[PBE0-D3(BJ)/SMD//B3LYP-D4] the aqueous cleavage of the Si-Si bond of SiH(SiH3)2-SiH3 (a cluster model of silicon) by H2F3⁻, 3 further explicit waters, etchant at 1 mol/L, associative path (remark: this method missed its lab check; the change with temperature is unreliable): log10 of the Eyring rate constant per bond (s⁻¹) at 80 °C and 1 M etchant = -6.3
[PBE0-D3(BJ)/SMD//B3LYP-D4] aqueous-phase scission of the silicon–oxygen bond in Si(OSiH3)F2-OSiH3 (a molecular model for SiO2) by the H2F3⁻ ion, 3 further explicit waters, etchant at 1 mol/L, associative path (remark: this method missed its lab check; the change with temperature is unreliable): log10 of the Eyring rate constant per bond (s⁻¹) at 80 °C and 1 M etchant = 5.2
[LC-ωPBE-D3(BJ)/SMD//B3LYP-D4] aqueous etch step in which water, assisted by HF, cleaves the Si-Si bond of the Si cluster model Si(SiH3)2(OH)-SiH3, 3 further explicit waters, etchant at 1 mol/L, associative path (remark: this method missed its lab check; the change with temperature is unreliable): log10 of the Eyring rate constant per bond (s⁻¹) at 80 °C and 1 M etchant = -9.6
[PBE0-D3(BJ)/SMD//B3LYP-D4] Zr-O bond breaking by Cl⁻(aq) in ZrO2 modeled as a Zr(OH)3-OZr(OH)3 cluster, 3 further explicit waters, etchant at 1 mol/L, a path on which the metal first binds the new group (remark: this method missed its lab check; the change with temperature is unreliable; the metal has fewer neighbors than in many solids, so may react far more easily than its film; the metal may hold too few waters; ωB97M-V's barriers on metals are below measured ones; forms with a further bridge, which can be much lower, were left out): log10 of the Eyring rate constant per bond (s⁻¹) at 80 °C and 1 M etchant = 6.1
[r²SCAN-D4/SMD//B3LYP-D4] wet-etch step in which aqueous HF and H3O⁺ together break the Si-N bond of SiH2(NH2)-NHSiH3 (a cluster representing high-hydrogen-content nitride or polysilazane), 3 further explicit waters, etchant at 1 mol/L, its parts already together, associative path (remark: this method missed its lab check; the change with temperature is unreliable; probably overstates the barrier, as another protonated group would leave first; ωB97M-V's Si-N barriers are far below those from measured etch rates): log₁₀(k_TST/s⁻¹) per bond (80 °C, [preassociated etchant] = 1 M) = 9.8
[PBE0-D3(BJ)/SMD//B3LYP-D4] reaction of Ge(OH)3-OH with the HF2⁻ ion in water that breaks the Ge-O bond, 3 further explicit waters, etchant at 1 mol/L, associative path (remark: this method missed its lab check; the change with temperature is unreliable): log10 of the Eyring rate constant per bond (s⁻¹) at 80 °C and 1 M etchant = 6.8
[LC-ωPBE-D3(BJ)/SMD//B3LYP-D4] splitting of the silicon model compound Si(OH)2F-SiH3 at the Si-Si bond by HF in water, 3 further explicit waters, etchant at 1 mol/L, associative path (remark: this method missed its lab check; the change with temperature is unreliable): log10 of the Eyring rate constant per bond (s⁻¹) at 80 °C and 1 M etchant = -3.6
[PBE0-D3(BJ)/SMD//B3LYP-D4] aqueous cleavage of the Si-Si bond of Si(BH3⁻)(SiH3)(OH)-SiH3 (a cluster model of silicon with boron) by OH⁻, 3 further explicit waters, etchant at 1 mol/L, associative path (remark: this method missed its lab check; the change with temperature is unreliable; continuum solvation is poor at so high a charge): log10 of the Eyring rate constant per bond (s⁻¹) at 80 °C and 1 M etchant = -0.8
[PBE0-D3(BJ)/SMD//B3LYP-D4] aqueous cleavage of the Si-H bond of SiH-H on an edge of a ten-atom cage cut from silicon and capped with H, as on a (100) face (a cluster model of silicon) by water, 3 further explicit waters, in pure water, direct path with no adduct (remark: this method missed its lab check; the change with temperature is unreliable): log10(k_Eyring/s⁻¹) per bond at 80 °C in pure water = -6.3, log10(k_Eyring/s⁻¹) per bond at 160 °C in pure water = -4.4
[PBE0-D3(BJ)/SMD//B3LYP-D4] B–N bond cleavage in B(OH)2-NHSiH3 (a cluster model of SiBN) by H3PO4 in aqueous solution, 3 further explicit waters, etchant at 1 mol/L, associative path (remark: this method missed its lab check; the change with temperature is unreliable): log10 of the Eyring rate constant per bond (s⁻¹) at 80 °C and 1 M etchant = 3.8, log10 of the Eyring rate constant per bond (s⁻¹) at 160 °C and 1 M etchant = 3.7
[PBE0-D3(BJ)/SMD//B3LYP-D4] aqueous-phase scission of the molybdenum–oxygen bond in MoO2(OH)-OMoO2OH (a molecular model for MoO3) by the HF2⁻ ion, 3 further explicit waters, etchant at 1 mol/L, a path on which the metal first binds the new group (remark: this method missed its lab check; the change with temperature is unreliable; rough, as its top isn't a saddle; the metal has fewer neighbors than in many solids, so may react far more easily than its film; the metal may hold too few waters; ωB97M-V's barriers on metals are below measured ones; forms with a further bridge, which can be much lower, were left out): log10 of the Eyring rate constant per bond (s⁻¹) at 80 °C and 1 M etchant = 8.5
[ωB97M-V/C-PCM//B3LYP-D4] the aqueous cleavage of the Si-O bond of Si(OSiH3)F2-OSiH3 (a cluster model of SiO2) by HF with H3PO4, 3 further explicit waters, etchant at 1 mol/L, its parts already together, associative path (remark: this method missed its lab check; the change with temperature is unreliable): log₁₀(k_TST/s⁻¹) per bond (80 °C, [preassociated etchant] = 1 M) = 1.1, log₁₀(k_TST/s⁻¹) per bond (160 °C, [preassociated etchant] = 1 M) = 1.3
[LC-ωPBE-D3(BJ)/SMD//B3LYP-D4] aqueous-phase peracetic acid oxidation of the Ge-Sn bond in a GeH3-SnH3 cluster representing GeSn, 3 further explicit waters, etchant at 1 mol/L, one-step oxidation (remark: this method missed its lab check; the change with temperature is unreliable; B3LYP-D4 and ωB97M-V disagree, so the saddle may be misplaced): log10 of the Eyring rate constant per bond (s⁻¹) at 80 °C and 1 M etchant = -12.6
[r²SCAN-D4/SMD//B3LYP-D4] aqueous cleavage of the B-N bond of B(OH)2-NHBH2 (a cluster model of boron nitride) by F⁻, 3 further explicit waters, etchant at 1 mol/L, associative path (remark: this method missed its lab check; the change with temperature is unreliable): log10 of the Eyring rate constant per bond (s⁻¹) at 80 °C and 1 M etchant = -3.9
[PBE0-D3(BJ)/SMD//B3LYP-D4] the aqueous cleavage of the Si-O bond of Si(OH)2F-OSi(OH)3 (a cluster model of SiO2) by water, 3 further explicit waters, in pure water, associative path (remark: this method missed its lab check; the change with temperature is unreliable): log10(k_Eyring/s⁻¹) per bond at 80 °C in pure water = 3.9, log10(k_Eyring/s⁻¹) per bond at 160 °C in pure water = 3.7
[ωB97M-V/C-PCM//B3LYP-D4] the aqueous oxidation of the Si-Si bond of SiH2(OH)-SiH2CH3 (a cluster model of carbon-doped silicon) by H2O2, 3 further explicit waters, etchant at 1 mol/L, multistep oxidation (remark: this method missed its lab check; the change with temperature is unreliable): log10 of the Eyring rate constant per bond (s⁻¹) at 80 °C and 1 M etchant = -5.6
[ωB97M-V/C-PCM//B3LYP-D4] H2PO4⁻-mediated Si–N bond breaking in the Si(NHSiH3)3-NH2 cluster model of silicon nitride in water, 3 further explicit waters, etchant at 1 mol/L, associative path (remark: this method missed its lab check; the change with temperature is unreliable; ωB97M-V's Si-N barriers are far below those from measured etch rates): log10 of the Eyring rate constant per bond (s⁻¹) at 80 °C and 1 M etchant = 4.7, log10 of the Eyring rate constant per bond (s⁻¹) at 160 °C and 1 M etchant = 4.3
[PBE0-D3(BJ)/SMD//B3LYP-D4] aqueous cleavage of the Si-Cl bond of Si(OSiH3)2(OH)-Cl (a cluster model of SiO2 with leftover Cl) by water, 3 further explicit waters, in pure water, associative path (remark: this method missed its lab check; the change with temperature is unreliable): log10(k_Eyring/s⁻¹) per bond at 80 °C in pure water = 4.5, log10(k_Eyring/s⁻¹) per bond at 160 °C in pure water = 4.6
[r²SCAN-D4/SMD//B3LYP-D4] the aqueous cleavage of the Si-C bond of SiF-CH2 at a corner of the cage Si4(CH2)6, whose other corners bear H (a cluster model of SiC) by F⁻, 3 further explicit waters, etchant at 1 mol/L, associative path (remark: this method missed its lab check; the change with temperature is unreliable): log10 of the Eyring rate constant per bond (s⁻¹) at 80 °C and 1 M etchant = -11.6
[PBE0-D3(BJ)/SMD//B3LYP-D4] neutral Si–O bond hydrolysis in Si(OH)3–OSiH3 (SiO2 cluster model) in water, 6 further explicit waters, in pure water, associative path (remark: this method missed its lab check; the change with temperature is unreliable): log10(k_Eyring/s⁻¹) per bond at 80 °C in pure water = 0.4, log10(k_Eyring/s⁻¹) per bond at 160 °C in pure water = 0.6
[PBE0-D3(BJ)/SMD//B3LYP-D4] rupture of the Zr–N linkage of ZrF3-NHZr(OH)3, a molecular model of the oxidised zirconium nitride surface, by the F⁻ anion in aqueous medium, 3 further explicit waters, etchant at 1 mol/L, a path on which the metal first binds the new group (remark: this method missed its lab check; the change with temperature is unreliable; the metal has fewer neighbors than in many solids, so may react far more easily than its film; the metal may hold too few waters; ωB97M-V's barriers on metals are below measured ones; forms with a further bridge, which can be much lower, were left out): log10 of the Eyring rate constant per bond (s⁻¹) at 80 °C and 1 M etchant = 1.1
[PBE0-D3(BJ)/SMD//B3LYP-D4] aqueous oxidation of the Si-Si bond of Si(OSiH3)2(SiH3)-SiH3 (a cluster model of silicon under its native oxide) by peracetic acid, 3 further explicit waters, etchant at 1 mol/L, multistep oxidation (remark: this method missed its lab check; the change with temperature is unreliable): log10 of the Eyring rate constant per bond (s⁻¹) at 80 °C and 1 M etchant = -1.0
[LC-ωPBE-D3(BJ)/SMD//B3LYP-D4] Ge–Si bond cleavage in GeH(SiH3)(OH)-SiH3 (a cluster model of SiGe) by HF in aqueous solution, 3 further explicit waters, etchant at 1 mol/L, associative path (remark: this method missed its lab check; the change with temperature is unreliable; ωB97M-V's barriers for Ge and SiGe are far above those from measured etch rates): log10 of the Eyring rate constant per bond (s⁻¹) at 80 °C and 1 M etchant = -13.3
[r²SCAN-D4/SMD//B3LYP-D4] breaking of the B–O bond in the [B(OH)F2-OSiH3]⁻ cluster model of borosilicate glass by aqueous OH⁻, 3 further explicit waters, etchant at 1 mol/L, dissociative path (remark: this method missed its lab check; the change with temperature is unreliable; continuum solvation is poor at so high a charge): log10 of the Eyring rate constant per bond (s⁻¹) at 80 °C and 1 M etchant = -0.7